First-principles data

CoPdNi4 [P3m1] (+2.4% uniaxial strain along [11-20]) was studied in PBEsol+SOC, where its average DOS within approximately ±0.2 eV of the Fermi level equals 1.450 states/eV per atom, its maximum site-projected spin moment equals 1.741 μ_B and its largest single-atom μ_orb (magnitude) equals 0.077 μ_B.

AlP2 [P6/mmm] was studied in DFT-LDA, where its average DOS within approximately ±0.2 eV of the Fermi level equals 0.414 states/eV per atom and its ⟨vF⟩ equals 11.62 10⁵ m/s.

Within r2SCAN meta-GGA, Ga2NP [#156] (remark: doubtful: the average over energy may be far from the value at the Fermi level itself, and can even change the other way) is found to have an average DOS within approximately ±0.2 eV of the Fermi level of 0.065 states/eV per atom.

Within HSEsol, SrPtCuZn [#160] (uniaxially strained by +2.4% along [1-100]) is found to have an average DOS within approximately ±0.2 eV of the Fermi level of 0.350 states/eV per atom, a ⟨vF⟩ of 7.039 10⁵ m/s, an E_strained − E_unstrained of 3.295 meV per atom and an axial stress under uniaxial loading (tensile positive) of 2.022 GPa.

Pb4HgS3Se2 [I4mm] was studied in rev-vdW-DF2, where its average DOS within approximately ±0.2 eV of the Fermi level equals 0.186 states/eV per atom.

TiNiCuSi2 [#119] was studied in DFT (PBEsol), where its average DOS within approximately ±0.2 eV of the Fermi level equals 0.379 states/eV per atom, its G_VRH equals 68.17 GPa, its Young's modulus (Voigt–Reuss–Hill average) equals 180.3 GPa, its elastic constant C11 equals 210.4 GPa, its elastic constant C12 equals 137.6 GPa and its elastic constant C13 equals 138.0 GPa.

Within WC, hexagonal VSi2 is found to have an average DOS within approximately ±0.2 eV of the Fermi level of 0.581 states/eV per atom.

HfTi2SSe5 [P3m1] was studied in DFT-LDA, where its average DOS within approximately ±0.2 eV of the Fermi level equals 0.243 states/eV per atom.

Within rVV10, 1T-MnSe2 [#164] (under biaxial strain of +0.75% in the (0001) plane) is found to have an average DOS within approximately ±0.2 eV of the Fermi level of 0.525 states/eV per atom, a ⟨vF⟩ of 2.713 10⁵ m/s, a spin polarisation in the vicinity of the Fermi level of -18.95 %, a maximum site-projected spin moment of 3.023 μ_B, an E_strained − E_unstrained of 0.533 meV per atom and a direction-averaged in-plane stress σip (positive for tension) of 0.564 GPa. In experiments on unstrained MnSe2 (cubic, Pa-3), the ordered moment is 5 μB (for Mn, 4.2 K).

Ta2MoLi [#123] (in the unit cell of Ta2MoZn) was studied in r²SCAN+SOC, where its average DOS within approximately ±0.2 eV of the Fermi level equals 0.750 states/eV per atom and its ⟨vF⟩ equals 3.614 10⁵ m/s.

Within vdW-DF, In4NAs3 [#156] is found to have an average DOS within approximately ±0.2 eV of the Fermi level of 0.117 states/eV per atom.

Mg3Ni2Cu [Cmmm] was studied in WC (remark: doubtful), where its average DOS within approximately ±0.2 eV of the Fermi level equals 0.441 states/eV per atom.

V6N [P-31m] was studied in DFT (PBEsol), where its average DOS within approximately ±0.2 eV of the Fermi level equals 1.345 states/eV per atom.

Within r²SCAN+SOC, Ir4RhAl5 [#83] is found to have an average DOS within approximately ±0.2 eV of the Fermi level of 0.249 states/eV per atom.

Within HSE06 hybrid DFT, SrCaCdGa [F-43m] is found to have an average DOS within approximately ±0.2 eV of the Fermi level of 0.502 states/eV per atom, a ⟨vF⟩ of 7.803 10⁵ m/s, a G_VRH of 19.35 GPa, a Young's modulus (Voigt–Reuss–Hill average) of 48.22 GPa, an elastic constant C11 of 45.38 GPa and an elastic constant C12 of 24.76 GPa.

Within DFT (PBEsol), TaMoSSe3 [P3m1] is found to have an average DOS within approximately ±0.2 eV of the Fermi level of 0.429 states/eV per atom.

Within LDA (VWN), Zr2S2SeTe [#156] (under biaxial strain of +0.5% in the (0001) plane) is found to have an average DOS within approximately ±0.2 eV of the Fermi level of 0.254 states/eV per atom.

NiGe [#194] (in the unit cell of NiSn) was studied in DFT (PBEsol), where its average DOS within approximately ±0.2 eV of the Fermi level equals 0.603 states/eV per atom, its ⟨vF⟩ equals 6.035 10⁵ m/s and its maximum site-projected spin moment equals 0.000 μ_B.

CrCu2Pd [#123] (in the unit cell of CrPt2Pd) was studied in LDA+SOC, where its average DOS within approximately ±0.2 eV of the Fermi level equals 0.685 states/eV per atom, its maximum site-projected spin moment equals 3.372 μ_B and its largest single-atom μ_orb (magnitude) equals 0.009 μ_B.

Within DFT-LDA, YPd2Ga [Fm-3m] is found to have an average DOS within approximately ±0.2 eV of the Fermi level of 0.492 states/eV per atom and a ⟨vF⟩ of 6.675 10⁵ m/s.

Within r2SCAN meta-GGA, Cu5Ge [#65] (in the unit cell of Cu5Si) is found to have an average DOS within approximately ±0.2 eV of the Fermi level of 0.289 states/eV per atom.

PtIr2 [P-3m1] was studied in DFT (PBEsol), where its average DOS within approximately ±0.2 eV of the Fermi level equals 1.132 states/eV per atom, its ⟨vF⟩ equals 4.883 10⁵ m/s, its polarization-averaged intraband plasma energy equals 8.452 eV, its in-plane Drude plasma frequency equals 8.717 eV, its Drude plasma frequency for light polarized along c equals 7.894 eV and its directionally averaged resistivity–mean free path product equals 4.477 10⁻¹⁶ Ω m².

Within DFT (PBEsol), IrZn2 [#225] is found to have an average DOS within approximately ±0.2 eV of the Fermi level of 0.348 states/eV per atom, a ⟨vF⟩ of 6.879 10⁵ m/s, a polarization-averaged intraband plasma energy of 5.632 eV and a directionally averaged resistivity–mean free path product of 12.37 10⁻¹⁶ Ω m².

Within DFT (PBEsol), CaMgLuWO6 [#8] (in the unit cell of CaMgScWO6) is found to have an average DOS within approximately ±0.2 eV of the Fermi level of 0.487 states/eV per atom.

Cu5ZnSe [P4/mmm] was studied in DFT-LDA, where its average DOS within approximately ±0.2 eV of the Fermi level equals 0.363 states/eV per atom.

Within SG4, LaAl3 [#221] (remark: doubtful) is found to have an average DOS within approximately ±0.2 eV of the Fermi level of 0.451 states/eV per atom and a ⟨vF⟩ of 6.036 10⁵ m/s.

Within HSE12s, In3Ga2N4As [R3m] is found to have an average DOS within approximately ±0.2 eV of the Fermi level of 0.053 states/eV per atom.

CsCl-type RhIn [#221] (under biaxial strain of -1.6% in the (110) plane) was studied in HISS, where its average DOS within approximately ±0.2 eV of the Fermi level equals 0.388 states/eV per atom, its ⟨vF⟩ equals 5.515 10⁵ m/s, its E_strained − E_unstrained equals 8.251 meV per atom and its direction-averaged in-plane stress σip (positive for tension) equals -5.080 GPa.

Within TASK, DyV2O6 [#162] is found to have an average DOS within approximately ±0.2 eV of the Fermi level of 0.648 states/eV per atom, a spin polarisation in the vicinity of the Fermi level of -100 % and a maximum site-projected spin moment of 4.827 μ_B.

Within DFT (PBEsol), LuAlSn [#187] is found to have an average DOS within approximately ±0.2 eV of the Fermi level of 0.576 states/eV per atom, an elastic constant C11 of 75.85 GPa, an elastic constant C12 of 79.46 GPa, an elastic constant C13 of 55.75 GPa, an elastic constant C33 of 100.1 GPa and an elastic constant C44 of 50.81 GPa.

CaTaN2 [R-3m] was studied in DFT-LDA, where its average DOS within approximately ±0.2 eV of the Fermi level equals 0.323 states/eV per atom, its ⟨vF⟩ equals 5.943 10⁵ m/s, its polarization-averaged intraband plasma energy equals 5.452 eV, its in-plane Drude plasma frequency equals 5.959 eV, its Drude plasma frequency for light polarized along c equals 4.263 eV and its directionally averaged resistivity–mean free path product equals 11.18 10⁻¹⁶ Ω m².

Within HSE06 hybrid DFT, Ge2SSe2Te [#156] (in the unit cell of Pt2SSe2Te) is found to have an average DOS within approximately ±0.2 eV of the Fermi level of 0.262 states/eV per atom.